| Compound | Symmetry | Case | Functional | Remark | Result | experiment |
|---|---|---|---|---|---|---|
| 4H-silicon carbide | - | chromium replacing carbon, at the 2a Wyckoff position with 4 Si nearest neighbours, average distance 1.89 Å | HSE06 | less sure for a partly filled d or f shell; the host's gap may be too narrow; this method missed its lab check | transition level above valence band (+2/+1) 0.67 eV; transition level below conduction band (+2/+1) 2.47 eV; transition level above valence band (+1/0) 2.18 eV; transition level below conduction band (+1/0) 0.96 eV; transition level above valence band (0/-1) 2.89 eV; transition level below conduction band (0/-1) 0.25 eV | SiC (4H, P63mc): defect level below the conduction band = 0.15 eV (for Cr, donor), defect level below the conduction band = 0.15 eV (for Cr, acceptor) |
| GeSi3 | P-4m2, no. 115 | aluminum replacing silicon, chemically ordered alloy, 2g lattice site, coordination shell of 2 Si and 2 Ge with mean radius 2.38 Å | DD-RSH-CAM | may be too deep; this method missed its lab check | transition level above valence band (0/-1) 0.24 eV; transition level below conduction band (0/-1) 0.65 eV | - |
| substitutional H on the S site in freestanding 2H-WS2 monolayer | - | - | r²SCAN+rVV10 with spin–orbit coupling | such values missed their lab check | transition level above valence band (+1/0) 0.33 eV; transition level below conduction band (+1/0) 1.38 eV; transition level relative to the vacuum level (+1/0) -5.39 eV; transition level above valence band (0/-1) 1.45 eV; transition level below conduction band (0/-1) 0.26 eV; transition level relative to the vacuum level (0/-1) -4.27 eV | - |
| c-boron nitride | - | nitrogen vacancy, lowest-energy configuration for each charge state | HSE06 | not checked against measurements | transition level above valence band (+1/0) 4.64 eV; pressure coefficient of the transition level's height above the valence band (+1/0) -3 meV/GPa; pressure coefficient of the transition level's depth below the conduction band (+1/0) 6 meV/GPa | - |
| wurtzite cadmium sulfide | - | ruthenium replacing cadmium | HSE06 | less sure for a partly filled d or f shell | transition level above valence band (+2/+1) 0.70 eV; transition level below conduction band (+2/+1) 1.53 eV; transition level above valence band (+1/0) 1.03 eV; transition level below conduction band (+1/0) 1.20 eV | - |
| α-gallium nitride | - | complex of a hydrogen interstitial defect and arsenic replacing nitrogen, μ_tot(q = 0) = 1 μB, μ_tot(q = -1) = 0 μB, q = 0 in a metastable atomic configuration | r²SCAN | one charge is never the lowest (negative U); this method missed its lab check | transition level above valence band (0/-1) 1.22 eV; transition level below conduction band (0/-1) 1.14 eV | - |
| wurtzite BeO | P63mc | interstitial Co | HSE06 | a lower state may be missing; less sure for a partly filled d or f shell; the host's gap may be too narrow; this method missed its lab check | transition level above valence band (+1/0) 6.67 eV; transition level below conduction band (+1/0) 2.90 eV; transition level above valence band (0/-1) 7.24 eV; transition level below conduction band (0/-1) 2.33 eV | - |
| interstitial oxygen in low-density amorphous InGaZnO4 (5.53 g/cm³) | - | at a site where it rests at charge 0 as a peroxide ion, with O bonded to Zn at 2.06 Å, Ga at 2.23 Å, In at 2.43 Å, and O bonded to Zn at 2.03 Å, In at 2.19 Å | HSE06 | a learned potential made the glass; not checked against measurements, and a related check on crystals missed; one site in one model | transition level above valence band (0/-2) 1.76 eV | - |
| FeSi-type ruthenium monosilicide | P213, no. 198 | tellurium replacing silicon | r²SCAN with HSE06 band edges | an unsure finite-size correction; spin-orbit coupling matters here, and is left out; a level near a band edge may be too shallow; a charge may not be stable; this method missed its lab check | transition level above valence band (+2/+1) 0.57 eV; transition level below conduction band (+2/+1) 0.17 eV | - |
| monoclinic zirconia | - | rhenium replacing zirconium, overall spin moment 1 μB when the defect charge is +2, 2 μB when it is +1 | DD-r²SCAN | - | transition level above valence band (+2/+1) 2.22 eV; transition level below conduction band (+2/+1) 3.79 eV | - |
| substrate-free 1L 2H-MoTe2 with one Au adatom | - | - | rev-vdW-DF2 | such values missed their lab check | transition level above valence band (+1/0) 0.04 eV; transition level below conduction band (+1/0) 1.07 eV; transition level relative to the vacuum level (+1/0) -5.04 eV; transition level above valence band (0/-1) 0.86 eV; transition level below conduction band (0/-1) 0.25 eV; transition level relative to the vacuum level (0/-1) -4.22 eV | - |
| rhombohedral yttrium oxyfluoride | R-3m, no. 166 | tantalum replacing yttrium | HSE06 | spin-orbit coupling matters here, and is left out; less sure for a partly filled d or f shell; the carriers may be the host's own; a charge may not be stable; the host's gap may be too narrow | transition level above valence band (0/-2) 6.04 eV; transition level below conduction band (0/-2) 0.59 eV; transition level above valence band (-2/-3) 6.29 eV; transition level below conduction band (-2/-3) 0.34 eV | - |
| a vacancy of Te beside a vacancy of Te across the layer in free-standing monolayer 2H-WTe2 | - | - | HSE06 | such values missed their lab check | transition level above valence band (0/-1) 1.33 eV; transition level below conduction band (0/-1) 0.20 eV; transition level relative to the vacuum level (0/-1) -3.67 eV | - |
| monoclinic hafnium oxide | P21/c, no. 14 | complex of nitrogen replacing oxygen and carbon replacing oxygen, lowest-energy configuration for each charge state | HSE06 | not checked against measurements | transition level above valence band (+3/+2) 2.86 eV; pressure coefficient of the transition level's height above the valence band (+3/+2) -16 meV/GPa; pressure coefficient of the transition level's depth below the conduction band (+3/+2) 17 meV/GPa | - |
| diamond cubic silicon | Fd-3m, no. 227 | molybdenum interstitial defect | DD-RSH-CAM | a lower state may be missing; less sure for a partly filled d or f shell; this method missed its lab check | transition level above valence band (+1/0) 0.30 eV; transition level below conduction band (+1/0) 0.79 eV | Si (Fd-3m): defect level above the valence band = 0.28 eV (single crystal, for Mo, single donor, interstitial Mo, average of several groups' results), defect level above the valence band = 0.28 eV (for Mo, donor, interstitial, activation energy) |
| α-alumina | R-3c, no. 167 | tungsten interstitial defect | DD-RSH-CAM | a lower state may be missing; spin-orbit coupling matters here, and is left out; less sure for a partly filled d or f shell; the host's gap may be too wide; this method missed its lab check | transition level above valence band (+2/+1) 6.89 eV; transition level below conduction band (+2/+1) 3.09 eV; transition level above valence band (+1/0) 7.61 eV; transition level below conduction band (+1/0) 2.37 eV; transition level above valence band (0/-2) 8.41 eV; transition level below conduction band (0/-2) 1.57 eV | - |